DFT results

1. gaseous InCl2(dmp), name: dichloro(3-dimethylaminopropyl)indium: ωB97X-D3(BJ) Cl–In–Cl angle 111 deg, Cl–In–N valence angle 102 deg